Crystal	Symmetry	System	Method	Lattice constant a [Å]	Lattice constant b [Å]	Lattice constant c [Å]	Density [g/cm³]	Mean distance to the nearest neighbour [Å]
CoPtBr$_6$	C2/m, monoclinic	treated as non-magnetic	r2SCAN+rVV10	6.336	10.87	6.194	5.734	2.432